First-principles data

Si-for-Al substitution at the Σ5 (310)[001] symmetric tilt grain boundary in NiAl of CsCl type, X_Al substitutional at the GB, distance to GB plane 1.3 Å, one X atom per 0.78 nm² by r²SCAN (remark: not checked against measurements) -> impurity segregation energy with respect to a substitutional lattice site in bulk NiAl (negative if bound) -0.26 eV